{"compound": "a-SiO2 with a surface OH coverage of 4.1 per nm²", "system": "reaction [C4H12NSi]* + Ru(cymene)(chd) → [C4H12NSi]Ru(cymene)* + chd (Ru(cymene)(chd) = (1,3-cyclohexadiene)(p-cymene)ruthenium) at a full inhibitor layer of bis(dimethylamino)dimethylsilane (bound by SiMe2(NMe2)2 + H* → SiC4H12N* + C2H7N; 2.1 per nm²), less one molecule per cell,, 10 Pa gas pressure, 1.45 nm² cell", "method": "transition-state theory on rev-vdW-DF2//r2SCAN+rVV10", "remark": "not checked against measurements; from a constrained structure, not a true saddle; one patch of a glass that a learned potential made; the reference layer relaxed to a lower form; the slab has a lower form; the true top may be higher; with estimated vibrations", "log10 k_fwd (k_fwd in s⁻¹, adsorbed reactant) at 250 °C": -13.7}
{"compound": "β-ZrF4(100)", "system": "top Zr atom (originally bonded to 6 F) carrying 3 OCH3 (the surface has 3 F fewer), 1.54 nm² cell", "method": "r2SCAN+rVV10", "remark": "a state may be metastable", "atomic charge of Zr from Bader analysis [e]": 2.74, "overall QTAIM (Bader) charge of the ligands [e]": -1.78, "outward shift of the Zr atom [Å]": 0.06, "d_min(Zr–surface) [Å]": 2.09, "no. of Zr-surface bonds left": 3}
{"compound": "Ca and Ti co-doped wurtzite AlN (8.33% and 8.33% of cation sites, respectively)", "system": "(0001) film, equibiaxial strain +2%, one SQS realization, cell contents Al40Ca4Ti4N48", "method": "r2SCAN", "remark": "not checked against measurements", "√(C_33^D/ρ) [km/s]": 9.51}
{"compound": "reaction Ir(EtCp)(chd)* → Ir(cyclo[CH2CHCHCHCHCH])(EtCp)* + H* on Ir(111)", "system": "chd: 1,3-cyclohexadiene", "method": "r2SCAN+rVV10//rev-vdW-DF2", "remark": "the same calculation in rev-vdW-DF2 missed its lab check", "activation energy (E_a) relative to the adsorbed reactant state [eV]": 0.67, "transition-state energy relative to the gas-phase reactant [eV]": -1.04}
{"compound": "amorphous InGaZnO4 (cooled at 270 K/ps)", "system": "O atom (bonded to 2 In and 1 Ga; 3.40 Å from the defect) at an O vacancy holding one H (charge +1; as H on metal; the missing O was bonded to 2 In and 2 Zn; nearest metals In at 1.9 Å, In at 2.4 Å, Zn at 2.8 Å, Zn at 2.8 Å and Zn at 3.0 Å)", "method": "r2SCAN", "remark": "not checked against measurements; a learned potential made the glass; without the cell's charged background, about 0.2 eV higher per unit of positive charge; with the core hole its sign may differ", "initial-state O 1s core-level binding energy shift relative to the O average in the defect-free film [eV]": 0.22, "initial-state chemical shift of the O 1s XPS binding energy from the same atom's defect-free value [eV]": 0.09}
{"compound": "amorphous indium-zinc oxide (1:1 In:Zn)", "system": "H atom (neighbours In at 1.76 Å (which has 4 O), In at 2.44 Å (5 O); nearest O at 2.39 and 2.53 Å) at an O vacancy holding one H (charge +1; as H on metal; the missing O was bonded to 3 In and 1 Zn; nearest metals In at 2.0 Å, In at 2.3 Å, In at 2.5 Å, Zn at 2.6 Å and Zn at 2.6 Å)", "method": "HSE06 on r2SCAN geometries", "remark": "such values missed their lab check, which had only other elements; a learned potential made the glass", "quadrupolar coupling C_Q(²H) [MHz]": 0.059, "quadrupolar asymmetry parameter η_Q": 0.07}
{"compound": "cubic InP", "space_group": "#216", "system": "(B_In + V_In) complex, ground-state configuration along the migration path", "method": "HSE06", "remark": "the same calculation in r2SCAN missed its lab check", "defect relaxation volume in charge state -3 at E_F = E_VBM [Å³]": -53.5, "relaxation volume for q = -3, E_F at the CBM [Å³]": -96.0}
{"compound": "amorphous Si3N4 with 4.3 NH2 and 4.3 NH per nm²", "system": "reaction N-H* + HfI4 → N-HfI3* + HI at a full inhibitor layer of acetic acid (bound by AcOH + NH2* → C2H3O2* + NH3; 4.3 per nm²), less one molecule per cell,, 1.16 nm² cell", "method": "rev-vdW-DF2//r2SCAN+rVV10", "remark": "not checked against measurements; its edge-sharing tetrahedra may be unusually reactive; one patch of a glass that a learned potential made; the slab has a lower form", "E_TS relative to the separated reactants [eV]": 0.16, "activation barrier from the adsorbed state [eV]": 1.60, "E_TS(inhibited) − E_TS(uninhibited), each at its best site [eV]": 1.27, "overall energy change of reaction from isolated reactants to isolated products [eV]": -0.37}
{"compound": "bare Ru(0001)", "system": "reaction PhNMe2 → C8H10N* + H* (by C-H scission; PhNMe2 = N,N-dimethylaniline), 1.01 nm² cell", "method": "rev-vdW-DF2//r2SCAN+rVV10", "remark": "not checked against measurements", "ΔE_r for forming the adsorbed products from the non-interacting reactants [eV]": -3.30}
{"compound": "bare cubic TaN(100), distorted", "system": "surface Ta atom (bonded to 5 N, and to N of the adsorbate; 0.5 Å below the adsorbate-free surface's top heavy atom; one of 2 alike) beside intact adsorbed NH2, coverage 0.65 per nm²", "method": "r2SCAN+rVV10", "remark": "the thin slab distorts; the surface is metastable, as it has a lower form", "minimum bond distance r_min(Ta–N) [Å]": 2.19, "d_max(Ta–N) [Å]": 2.41, "interatomic distance of the Ta-N bond (substrate to adsorbate) [Å]": 2.26}
{"compound": "amorphous indium-gallium oxide (3:1 In:Ga)", "system": "O atom (bonded to 3 In and 1 Ga; 2.77 Å from the defect) at interstitial H (charge -1; as H on metal; nearest metals Ga at 1.5 Å, Ga at 3.0 Å, In at 3.0 Å, Ga at 3.1 Å and Ga at 3.2 Å)", "method": "r2SCAN", "remark": "not checked against measurements; a learned potential made the glass; usually not the lowest form at this charge; without the cell's charged background, about 0.2 eV higher per unit of positive charge; with the core hole its sign may differ", "initial-state O 1s core-level binding energy shift relative to the O average in the defect-free film [eV]": 0.16, "initial-state chemical shift of the O 1s XPS binding energy from the same atom's defect-free value [eV]": -0.24}
{"compound": "Si(100)-(2×1), with one H on each dimer atom", "system": "MoOF4 adsorbed, 1.18 nm² cell", "method": "r2SCAN+rVV10", "remark": "an electron probably moves on adsorption", "adsorption-induced change in cell dipole moment, positive with the positive end outward [e Å]": -0.26, "vibrational zero-point term in the adsorption energy [eV]": 0.01, "harmonic-limit adsorption entropy at 250 °C, 1 bar [J/(mol K)]": -158}
{"compound": "reaction 2 Ni(CH2CHCH2)Cp(g) + SiH2Cl2(g) → Ni2Si(s) + 2 CpH(g) + 2 CH2CCH2(g) + 2 HCl(g)", "method": "ωB97M-V with measured sublimation enthalpies and rev-vdW-DF2's formation energy of the solid", "remark": "this method missed its lab check", "Δ_rH(298 K) [eV]": 0.19}
{"compound": "wurtzite GaN with Sc on 25% of the cation sites", "system": "(0001) film at +1% biaxial strain, one quasi-random Ga36Sc12N48 cell, uniform polarization reversal through the layered hexagonal structure", "method": "PBEsol", "remark": "not checked against measurements", "ferroelectric switching barrier [meV per formula unit]": 310.4, "energy of the polarization-reversed state with respect to the starting state, for a fixed dopant arrangement [meV per formula unit]": 2.0}
{"compound": "N-Ga3 dangling bond near the polar GaN/Si3N4 interfaces", "system": "1.0 Å into the GaN from interface 2, the N face, (000-1), of GaN against Si3N4, total charge 0, reaction: among the atoms of N• + H2, a step that breaks N-Si and forms N-H and Si-N", "method": "HISS", "remark": "one path at one site in one model; the dangling bond's spin starts on another atom; not checked against measurements", "formation energy of the initial state from the neutral dangling bond and gas-phase H2 [eV]": -0.37, "reaction energy for infinitely separated reactants and products [eV]": 0.15}
{"compound": "Mo(NH2)Cp2 adsorbed on Mo/N-terminated β-Mo2N(001)", "method": "optB88-vdW//rev-vdW-DF2", "remark": "the same calculation in rev-vdW-DF2 missed its lab check", "formation energy relative to Mo(s), CH4(g), NH3(g) and H2(g) [eV]": 8.09}
{"compound": "Si0.5Ge0.5(100), with OH on each dimer's Si and H on its Ge, on alternate sides of the row", "system": "recoil ejection of OH from the surface, individual trajectory after a 5.792 eV surface-normal kick toward the vacuum on OH as a whole, linked to the slab by 1 O–Si bond, its O located 0.57 Å below the uppermost atom, 1.22 nm² cell at 0 K", "method": "r2SCAN molecular dynamics", "E_kin,⊥(OH) at t = 6.97 fs [eV]": 4.23, "E_kin,⊥(OH) at t = 15.38 fs [eV]": 2.49, "E_kin,⊥(OH) at t = 25.88 fs [eV]": 1.38, "E_kin,⊥(OH) at t = 40.88 fs [eV]": 0.78, "E_kin,⊥(OH) at t = 58.88 fs [eV]": 0.50}
{"compound": "Ge2Si≡Si• center near the interface of HfO2/SiO2 with Si0.75Ge0.25(001) coherently strained to Si", "system": "0.6 Å into the Si0.75Ge0.25 from interface 4, the lower (001) face of Si0.75Ge0.25 against SiO2, total charge +1, reaction: Si-H + H in a bond of the channel → bare Si + H2", "method": "r2SCAN", "remark": "one path at one site in one model; a lower spin state wasn't relaxed; the same calculation in HSE06 missed its lab check", "initial state (IS) energy with the zero set at the noninteracting neutral dangling bond, gas-phase H2 and Si0.75Ge0.25 valence-band-edge hole [eV]": 0.19, "transition-state energy relative to an isolated neutral dangling bond, gas-phase H2 and a hole at the valence-band maximum of Si0.75Ge0.25 [eV]": 0.96, "product-state energy referenced to the neutral dangling bond alone, gaseous H2 and a hole at the valence band edge of Si0.75Ge0.25 [eV]": 0.58}
{"compound": "Co", "space_group": "Fm-3m", "system": "free-standing 0.73 nm thick (110) film, 6 atomic layers", "method": "RPBE on rescaled PBEsol geometries", "remark": "not checked against measurements", "excess energy with respect to bulk at 0 K [eV atom⁻¹]": 0.401, "effective surface energy γ_eff at 0 K (excess energy per nominal area) [J m⁻²]": 2.16}
{"compound": "amorphous form of Ga2O3", "system": "Ga atom (neighbours O at 1.87, 1.89 and 1.90 Å; H at 1.53 Å; nearest metal Ga at 3.04 Å; 1.53 Å from the defect) at interstitial H (charge -1; as H on metal; nearest metals Ga at 1.5 Å, Ga at 3.0 Å, Ga at 3.1 Å, Ga at 3.1 Å and Ga at 3.2 Å)", "method": "HSE06 on r2SCAN geometries", "remark": "such values missed their lab check; a learned potential made the glass; usually not the lowest form at this charge", "C_Q(⁷¹Ga) [MHz]": -33.8, "quadrupolar asymmetry parameter η_Q": 0.09}
{"compound": "4H-CSi", "system": "(Cl_C + H_i) complex, 4H polytype, charge +2, Cs symmetry, local vibrational mode: the highest of 3, mainly a stretch of Si-H", "method": "RPBE at r2SCAN's lattice", "remark": "the structure may be metastable in r2SCAN", "harm. freq. [cm⁻¹]": 2223}
{"compound": "anion fragmentation (GaH2(NH2)⁻ → GaH2 + NH2⁻, gas phase)", "method": "ωB97M-V//ωB97X-D3(BJ)", "remark": "not checked against measurements; the ion is at best metastable", "E_diss at 0 K [eV]": 3.11}
{"compound": "zircon-type HfO4Si", "system": "F_O, charge +1, atom: Si with 3 O at 1.59 Å and 1 F at 1.68 Å, 1.7 Å from the defect", "method": "HSE06 ΔSCF on r2SCAN geometries", "remark": "such values missed their lab check; the frozen core may make Si's shifts 10 to 20% too large", "ΔE_B(Si 2p) relative to the perfect crystal [eV]": 1.33}
{"compound": "amorphous gallium-zinc oxide (5:1 Ga:Zn)", "system": "O atom (bonded to 2 Ga and 1 Zn; 3.93 Å from the defect) at interstitial H (charge -1; as H on metal; nearest metals Ga at 1.7 Å, Ga at 2.0 Å, Ga at 2.2 Å, Ga at 2.7 Å and Ga at 2.9 Å)", "method": "LAK on r2SCAN geometries", "remark": "such values missed their lab check; a learned potential made the glass; usually not the lowest form at this charge", "NQCC C_Q for ¹⁷O [MHz]": 4.48}
{"compound": "monoanion [NbF5(OH)]⁻ in water solution", "system": "singlet octahedral complex", "method": "B3LYP-D4/C-PCM with 12 explicit outer waters", "average niobium–fluorine bond length [Å]": 1.958, "d_avg(Nb–OH) [Å]": 1.815, "H-bond count with outer waters (solute as donor)": 1, "number of hydrogen bonds donated to the solute by outer-shell water molecules": 5}
{"compound": "one Hf atom filling a single Nb vacancy 3.3 Å beneath the Si-terminated (10-12) facet of NbSi2", "method": "RPBE on rescaled rev-vdW-DF2 geometries", "remark": "the same calculation in rev-vdW-DF2 missed its lab check on pure metals", "substitution energy of Hf for Nb relative to bulk Hf and bulk Nb [eV]": 0.24, "ΔE_seg (this site minus the equivalent site at 4.1 Å depth) [eV]": -0.09}
{"compound": "the gas-phase dissociative ionization e⁻ + PCl2(OiPr) → PCl2 + OiPr⁺ (rearranged) + 2 e⁻", "method": "CCSD(T)//ωB97X-D3(BJ)", "remark": "not checked against measurements", "thermochemical threshold at 0 K [eV]": 9.57}
{"compound": "gas-phase dissociative ionization e⁻ + Me2NNH2 → (CH3)2NNH⁺ + H + 2 e⁻", "system": "parent molecule: 1,1-dimethylhydrazine", "method": "r2SCAN-D4//ωB97X-D3(BJ)", "thermochemical threshold at 0 K [eV]": 9.80}
{"compound": "hydrogen-covered AlN(000-1)", "system": "reaction H(g) + H* → H2(g) (abstraction by a radical) at a surface N atom, 75% H coverage of the top-layer atoms, lateral cell area 1.00 nm²", "method": "r2SCAN+rVV10", "R(H-H) in the transition-state geometry, new bond [Å]": 0.87, "TS bond length of the N–H bond that is cleaved [Å]": 1.37, "lower bound on ν_imag at the transition state [cm⁻¹]": 965}
{"compound": "Ni substituting for one Cu atom at a depth of 2.5 Å in Cu(110)", "method": "rev-vdW-DF2", "remark": "this method missed its lab check on pure metals", "E_f(Ni_Cu) referenced to solid Cu and FM bulk Ni [eV]": 0.03, "ΔE_seg (this site minus the equivalent site at 3.7 Å depth) [eV]": 0.08}
{"compound": "a 3-layer stack of MoSi2N4 in AbBcBbA BcCaCcB CbBaBbC stacking", "system": "sites lettered from the bottom, anions in capitals", "method": "r2SCAN+rVV10", "remark": "not checked against measurements", "average electrostatic potential at the atoms of layer 2 relative to those of layer 1 (layers numbered from the bottom) [mV]": 133.3, "transferred electron density Δn from layer 1 (lower) to layer 2 (upper) [×10¹² cm⁻²]": -2.63, "average electrostatic potential at the atoms of layer 3 relative to those of layer 2 (layers numbered from the bottom) [mV]": -2.1, "transferred electron density Δn from layer 2 (lower) to layer 3 (upper) [×10¹² cm⁻²]": 0.00}
{"compound": "Al substituting for Ru at the coincidence interface of RuAl(110) with Ta-terminated WC-type TaN(0001)", "system": "1.51 nm² per antisite atom, 6:10 surface unit cells, rotation angle 24.7°, misfit strains of 1.6% and -0.5% taken up by TaN", "method": "r2SCAN", "remark": "not checked against measurements; an idealized interface, with no sites tried inside the TaN; the host has moments that may be an artifact; the conductor would break within itself first", "ΔE_seg^s, bulk RuAl substitutional site → RuAl fracture surface, antisite atom (negative if segregation is favored) [eV]": -1.17}